DFT results

When electrons in the conduction band of Ag$_{2}$ZrTeO$_{6}$ (R-3) is calculated with HSE06 + spin-orbit coupling, the maximum S²σ/τ at 300 K for abs(S) ≥ 100 μV/K is 7.8 ×10¹⁰ W/(m K² s).